Computed values

non-crystalline Ta2O5, one He atom | transition-state theory on r2SCAN+rVV10 (remark: not checked against measurements; a learned potential made the glass; uncertain by an order of magnitude or more; a real film may be far more permeable; in some cells the barrier is only a lower bound for its path) | log10 of the permeability in mol/(m s Pa) (dilute gas, 25 °C, median over 5 cells): -27.7 | log10 of the permeability in mol/(m s Pa) (dilute gas, 200 °C, median over 5 cells): -22.4 | log10 of the permeability in mol/(m s Pa) (dilute gas, 400 °C, median over 5 cells): -19.7
OSG (SiCOH) with two methyl groups per three Si atoms (modeled as Si27C18O45H54), one He atom | transition-state theory on rev-vdW-DF2 on r2SCAN+rVV10 geometries (remark: not checked against measurements; the glass is a bond-switching model; uncertain by an order of magnitude or more; a real film may be far more permeable; in some cells the gas only turns or shifts at the saddle, or a lower path may be missing, or what the saddle joins is unconfirmed, or the barrier is only a lower bound for its path) | log10 of the permeability in mol/(m s Pa) (dilute gas, 25 °C, median over 5 cells): -14.7 | log10 of the permeability in mol/(m s Pa) (dilute gas, 200 °C, median over 5 cells): -13.9 | log10 of the permeability in mol/(m s Pa) (dilute gas, 400 °C, median over 5 cells): -13.5
non-crystalline TiO2, one Ar atom | transition-state theory on PBE0-D3(BJ) on r2SCAN+rVV10 geometries (remark: not checked against measurements; a learned potential made the glass; uncertain by an order of magnitude or more; a real film may be far more permeable; in some cells the gas only turns or shifts at the saddle, or the barrier is only a lower bound for its path, or a lower path may be missing, or what the saddle joins is unconfirmed, or the top is approximate, as no saddle converged) | log10 of the permeability in mol/(m s Pa) (dilute gas, 25 °C, median over 5 cells): -83.4 | log10 of the permeability in mol/(m s Pa) (dilute gas, 200 °C, median over 5 cells): -57.8 | log10 of the permeability in mol/(m s Pa) (dilute gas, 400 °C, median over 5 cells): -44.8
amorphous hydrogenated silicon carbide (a-SiC:H) containing 42 at.% hydrogen (Si40C44H60 model), one N2 molecule, at one cell's bottleneck, in a ring of 9 Si and 9 C atoms, centred 1.45 Å from the nearest atom of the undisturbed glass, closest contact N to H 1.95 Å | transition-state theory on r2SCAN+rVV10 (remark: not checked against measurements; the glass is a bond-switching model; uncertain by an order of magnitude or more; a real film may be far more permeable) | log10 of the permeability in mol/(m s Pa) (that cell's, dilute gas, 25 °C): -51.4 | log10 of the permeability in mol/(m s Pa) (that cell's, dilute gas, 200 °C): -38.1 | log10 of the permeability in mol/(m s Pa) (that cell's, dilute gas, 400 °C): -31.4
a-C:H (36 at.% H, C96H54), one HCl molecule | transition-state theory on PBE0-D3(BJ) on r2SCAN+rVV10 geometries (remark: not checked against measurements; the glass is a bond-switching model; for the intact gas, which may also react with the glass; uncertain by an order of magnitude or more; a real film may be far more permeable; in some cells a lower path may be missing) | log10 of the permeability in mol/(m s Pa) (dilute gas, 200 °C, median over 5 cells): -38.7 | log10 of the permeability in mol/(m s Pa) (dilute gas, 400 °C, median over 5 cells): -31.7
hydrogenated amorphous silicon carbonitride (SiCN:H) with 21% H (modelled as Si46N32C26H28), one HCl molecule | transition-state theory on r2SCAN+rVV10 (remark: not checked against measurements; the glass is a bond-switching model; for the intact gas, which may also react with the glass; may be too low, as a cell with no path isn't counted; uncertain by an order of magnitude or more; a real film may be far more permeable) | log10 of the permeability in mol/(m s Pa) (dilute gas, 200 °C, median from one cell): -24.6 | log10 of the permeability in mol/(m s Pa) (dilute gas, 400 °C, median from one cell): -21.7
fluorosilicate glass (SiOF) with 7% F (modelled as Si36F8O68), one H2 molecule, at one cell's bottleneck, in a ring of 7 Si and 7 O atoms, centred 2.06 Å from the nearest atom of the undisturbed glass, closest contact H to O 2.37 Å | transition-state theory on r2SCAN+rVV10 (remark: not checked against measurements; the glass is a bond-switching model; uncertain by an order of magnitude or more; a real film may be far more permeable) | log10 of the permeability in mol/(m s Pa) (that cell's, dilute gas, 25 °C): -18.0 | log10 of the permeability in mol/(m s Pa) (that cell's, dilute gas, 200 °C): -16.0 | log10 of the permeability in mol/(m s Pa) (that cell's, dilute gas, 400 °C): -15.0 | log10 of the permeability in mol/(m s Pa) (that cell's, dilute gas, 900 °C): -13.8
a-SiN:H with 20 at.% H (Si44N62H26 model), one H2 molecule, at one cell's bottleneck, in a ring of 8 Si and 8 N atoms, centred 1.86 Å from the nearest atom of the undisturbed glass, closest contact H to N 1.91 Å | transition-state theory on r2SCAN+rVV10 (remark: not checked against measurements; the glass is a bond-switching model; uncertain by an order of magnitude or more; a real film may be far more permeable) | log10 of the permeability in mol/(m s Pa) (that cell's, dilute gas, 25 °C): -30.9 | log10 of the permeability in mol/(m s Pa) (that cell's, dilute gas, 200 °C): -24.5 | log10 of the permeability in mol/(m s Pa) (that cell's, dilute gas, 400 °C): -21.2
hydrogen-free a-SiOC containing 9 at.% carbon (Si42C10O64 cell), one HCl molecule, at one cell's bottleneck, in a ring of 10 Si, 1 C and 9 O atoms, centred 2.32 Å from the nearest atom of the undisturbed glass, closest contact H to O 1.65 Å | transition-state theory on r2SCAN+rVV10 (remark: not checked against measurements; the glass is a bond-switching model; for the intact gas, which may also react with the glass; the top is approximate, as no saddle converged; uncertain by an order of magnitude or more; a real film may be far more permeable) | log10 of the permeability in mol/(m s Pa) (that cell's, dilute gas, 200 °C): -23.2 | log10 of the permeability in mol/(m s Pa) (that cell's, dilute gas, 400 °C): -21.0 | log10 of the permeability in mol/(m s Pa) (that cell's, dilute gas, 900 °C): -18.7
amorphous Ga2O3, one H2O molecule | transition-state theory on PBE0-D3(BJ) on r2SCAN+rVV10 geometries (remark: not checked against measurements; a learned potential made the glass; for the intact gas, which may also react with the glass; may be too low, as a cell with no path isn't counted; uncertain by an order of magnitude or more; a real film may be far more permeable; in some cells the gas reacts beyond the saddle, or one of the path's saddles is unconfirmed, so the barrier may be too low) | log10 of the permeability in mol/(m s Pa) (dilute gas, 25 °C, median from one cell): -55.3 | log10 of the permeability in mol/(m s Pa) (dilute gas, 200 °C, median from one cell): -41.0 | log10 of the permeability in mol/(m s Pa) (dilute gas, 400 °C, median from one cell): -33.8
non-crystalline HfO2, one N2 molecule, at one cell's bottleneck, centred 1.59 Å from the nearest atom of the undisturbed glass, closest contact N to Hf 2.22 Å | transition-state theory on r2SCAN+rVV10 (remark: not checked against measurements; a learned potential made the glass; bonds of the glass change; for the intact gas, which may also react with the glass; the gas only turns or shifts at the saddle; a lower path may be missing; uncertain by an order of magnitude or more; a real film may be far more permeable) | log10 of the permeability in mol/(m s Pa) (that cell's, dilute gas, 25 °C): -96.8 | log10 of the permeability in mol/(m s Pa) (that cell's, dilute gas, 200 °C): -67.0 | log10 of the permeability in mol/(m s Pa) (that cell's, dilute gas, 400 °C): -51.8
amorphous Si40O40N18C10H14 cell representing SiOCN with 11 at.% H, one CH4 molecule | transition-state theory on PBE0-D3(BJ) on r2SCAN+rVV10 geometries (remark: not checked against measurements; the glass is a bond-switching model; uncertain by an order of magnitude or more; a real film may be far more permeable) | log10 of the permeability in mol/(m s Pa) (dilute gas, 200 °C, median over 5 cells): -28.4 | log10 of the permeability in mol/(m s Pa) (dilute gas, 400 °C, median over 5 cells): -24.4
amorphous sp²-bonded BN, one H2 molecule, at one cell's bottleneck, in a ring of 9 B and 9 N atoms, centred 2.15 Å from the nearest atom of the undisturbed glass, closest contact H to N 1.96 Å | transition-state theory on r2SCAN+rVV10 (remark: not checked against measurements; the glass is a bond-switching model; for the intact gas, which may also react with the glass; uncertain by an order of magnitude or more; a real film may be far more permeable) | log10 of the permeability in mol/(m s Pa) (that cell's, dilute gas, 25 °C): -22.2 | log10 of the permeability in mol/(m s Pa) (that cell's, dilute gas, 200 °C): -18.8 | log10 of the permeability in mol/(m s Pa) (that cell's, dilute gas, 400 °C): -17.1
non-crystalline Al2SiO5, one N2 molecule | transition-state theory on PBE0-D3(BJ) on r2SCAN+rVV10 geometries (remark: not checked against measurements; a learned potential made the glass; uncertain by an order of magnitude or more; a real film may be far more permeable; in some cells a lower path may be missing, or the top is approximate, as no saddle converged) | log10 of the permeability in mol/(m s Pa) (dilute gas, 25 °C, median over 5 cells): -65.6 | log10 of the permeability in mol/(m s Pa) (dilute gas, 200 °C, median over 5 cells): -47.2 | log10 of the permeability in mol/(m s Pa) (dilute gas, 400 °C, median over 5 cells): -37.8 | log10 of the permeability in mol/(m s Pa) (dilute gas, 900 °C, median over 5 cells): -28.2
non-crystalline AlN, one He atom | transition-state theory on PBE0-D3(BJ) on r2SCAN+rVV10 geometries (remark: not checked against measurements; a learned potential made the glass; uncertain by an order of magnitude or more; a real film may be far more permeable; in some cells counted from a lower form of the glass) | log10 of the permeability in mol/(m s Pa) (dilute gas, 25 °C, median over 5 cells): -54.2 | log10 of the permeability in mol/(m s Pa) (dilute gas, 200 °C, median over 5 cells): -39.1 | log10 of the permeability in mol/(m s Pa) (dilute gas, 400 °C, median over 5 cells): -31.6
non-crystalline SiO2, one Cl2 molecule, at one cell's bottleneck, in a ring of 9 Si and 9 O atoms, centred 2.13 Å from the nearest atom of the undisturbed glass, closest contact Cl to O 2.70 Å | transition-state theory on r2SCAN+rVV10 (remark: not checked against measurements; a learned potential made the glass; may hold only below about 10^2 Pa; uncertain by an order of magnitude or more; a real film may be far more permeable) | log10 of the permeability in mol/(m s Pa) (that cell's, dilute gas, 25 °C): -40.4